Calculated properties

Q: What does r2SCAN meta-GGA give for intermetallic LaPd$_{2}$Al$_{2}$ (space group P4/nmm)?
A: The energy of formation is -0.89 eV/atom.

Q: What does DFT (PBE) give for NbVRe2 (space group Fm-3m)?
A: The energy of formation is -0.27 eV/atom.

Q: What does r2SCAN+rVV10 give for cesium tin fluoride (space group Cmcm)?
A: The energy of formation is -2.73 eV/atom.

Task: estimate the DFT (PBEsol) result for the niobium copper tin boride Nb$_{4}$CuSn$_{2}$B (space group I4/mcm).
Answer: energy of formation -0.31 eV/atom

Task: estimate the r2SCAN meta-GGA result for Rb2(N3)Br (space group Pmc21).
Answer: energy of formation -0.76 eV/atom

Q: What does HSE06 hybrid DFT give for LiHgB3O6 (space group P-1)?
A: The energy of formation is -2.09 eV/atom.

Q: What does DFT (PBEsol) give for ZnB₂N₂ (space group #164)?
A: The energy of formation is -1.02 eV/atom.

Task: estimate the optB86b-vdW result for HfZrOCl$_{2}$ (space group P3m1).
Answer: energy of formation -1.95 eV/atom